formula, theory, remark, result
Hf₃Te₂(001)/NiAl(110) junction, r²SCAN+rVV10, -, work per unit area to separate the interface into two free surfaces 0.480 J/m²; shortest interatomic distance across the interface 3.01 Å; contact potential difference -0.788 eV
TiNiSn(110)/BaSnO₃(110) junction, r²SCAN+rVV10, -, work per unit area to separate the interface into two free surfaces 2.67 J/m²; shortest interatomic distance across the interface 1.84 Å; dipole potential step across the interface -0.156 eV
"Nb₅B₆(010)/Au(110) junction, lattice match 2", r²SCAN+rVV10, -, work per unit area to separate the interface into two free surfaces 3.77 J/m²; shortest interatomic distance across the interface 2.48 Å; contact potential difference -0.750 eV
Fm-3m Li2S(110) on Immm LiC(101), r²SCAN+rVV10, -, work per unit area to separate the interface into two free surfaces 0.400 J/m²; shortest interatomic distance across the interface 2.35 Å; dipole potential step across the interface 1.04 eV
Ni(111)/Ni₃B(010) junction, r²SCAN+rVV10, -, work per unit area to separate the interface into two free surfaces 4.73 J/m²; shortest interatomic distance across the interface 2.01 Å; contact potential difference -0.316 eV
Ta(110)/InP(110) junction, r²SCAN+rVV10, this method failed a lab check: work of separation, work per unit area to separate the interface into two free surfaces 2.89 J/m²
CaSO₄(100)/CuGaS₂(101) junction, r²SCAN+rVV10, -, work per unit area to separate the interface into two free surfaces 0.316 J/m²; shortest interatomic distance across the interface 2.05 Å; dipole potential step across the interface -1.01 eV
FeNi₃(110)/RbCaF₃(110) junction, r²SCAN+rVV10, this method failed a lab check: work of separation, work per unit area to separate the interface into two free surfaces 1.00 J/m²
"Mg(10-11)/VTc(100) junction, lattice match 3", r²SCAN+rVV10, -, work per unit area to separate the interface into two free surfaces 3.39 J/m²; shortest interatomic distance across the interface 2.75 Å; contact potential difference -0.0928 eV
TiSb₂(101)/perovskite CaSnO₃(100) junction, r²SCAN+rVV10, this method failed a lab check: work of separation, work per unit area to separate the interface into two free surfaces 1.51 J/m²
ZnV₂O₆(10-1)/CaF₂(110) junction, r²SCAN+rVV10, -, work per unit area to separate the interface into two free surfaces 0.625 J/m²; shortest interatomic distance across the interface 1.91 Å; dipole potential step across the interface 1.78 eV
P63/mmc WSe2(0001) on R-3m CuAlO2(01-12), r²SCAN+rVV10, -, work per unit area to separate the interface into two free surfaces 0.462 J/m²; shortest interatomic distance across the interface 3.07 Å; dipole potential step across the interface -0.109 eV
Au(111)/AgScSe₂(10-10) junction, r²SCAN+rVV10, this method failed a lab check: work of separation, work per unit area to separate the interface into two free surfaces 1.14 J/m²
SiC(110) [F-43m]/CaO(100) junction, r²SCAN+rVV10, -, work per unit area to separate the interface into two free surfaces 1.19 J/m²; shortest interatomic distance across the interface 1.70 Å; dipole potential step across the interface 3.16 eV
Im-3m Na(110) on P4/nmm HfSiS(001), r²SCAN+rVV10, -, work per unit area to separate the interface into two free surfaces 0.830 J/m²; shortest interatomic distance across the interface 2.87 Å; contact potential difference -1.81 eV
Bi(0001)/Ta₂O₅(111) interface, r²SCAN+rVV10, this method failed a lab check: a work of adhesion's change between two substrates, reversible work per unit area to separate the interface into two free surfaces 0.330 J/m²; W_adh (upper limit 2 × metal surface energy) 0.333 J/m²
Pnnm PtO2(100) on P4mm BaTiO3(110), r²SCAN+rVV10, -, work per unit area to separate the interface into two free surfaces 1.87 J/m²; shortest interatomic distance across the interface 1.98 Å; dipole potential step across the interface 1.98 eV
P4/mmm MnPt(001) on F-43m ZnTe(100), r²SCAN+rVV10, this method failed a lab check: work of separation, work per unit area to separate the interface into two free surfaces 1.87 J/m²
Sb₂S₃(100)/Sr₂B₂O₅(001) junction, r²SCAN+rVV10, -, work per unit area to separate the interface into two free surfaces 0.408 J/m²; shortest interatomic distance across the interface 2.22 Å; dipole potential step across the interface 1.03 eV
La₂Si₂O₇(011)/SiC(110) [F-43m] junction, r²SCAN+rVV10, -, work per unit area to separate the interface into two free surfaces 1.13 J/m²; shortest interatomic distance across the interface 1.64 Å; dipole potential step across the interface -2.91 eV
Sb(0001) on Mo2N(001) (anti-anatase structure), r²SCAN+rVV10, -, reversible work per unit area to separate the interface into two free surfaces 1.41 J/m²; Young's contact angle 0 degrees; interface distance d_int 2.35 Å
Ti(0001)/Ti₂AlN(0001) junction, r²SCAN+rVV10, -, work per unit area to separate the interface into two free surfaces 4.83 J/m²; shortest interatomic distance across the interface 2.90 Å; contact potential difference -0.262 eV
"AlF₃(01-12)/Ge(111) junction, lattice match 3", r²SCAN+rVV10, -, work per unit area to separate the interface into two free surfaces 0.663 J/m²; shortest interatomic distance across the interface 2.00 Å; dipole potential step across the interface 1.44 eV
CaF₂(111)/Ga₂Te₅(100) junction, r²SCAN+rVV10, -, work per unit area to separate the interface into two free surfaces 0.205 J/m²; shortest interatomic distance across the interface 3.16 Å; dipole potential step across the interface 0.0265 eV